Computed values

Formula, System, Functional, Remark, "Binding energy of occupied level 2 (counted from the highest, with levels of like energy grouped) [eV]", "Binding energy of occupied level 3 (counted from the highest, with levels of like energy grouped) [eV]", "Binding energy of occupied level 4 (counted from the highest, with levels of like energy grouped) [eV]", "Binding energy of occupied level 5 (counted from the highest, with levels of like energy grouped) [eV]", "Binding energy of occupied level 6 (counted from the highest, with levels of like energy grouped) [eV]", "Binding energy of occupied level 7 (counted from the highest, with levels of like energy grouped) [eV]"
gaseous MgEt(OH), name: ethyl(hydroxo)magnesium, G0W0@ωB97X-D3(BJ)//ωB97X-D3(BJ), not checked against measurements, 10.8, 12.2, 12.5, 14.3, 14.8, 16.0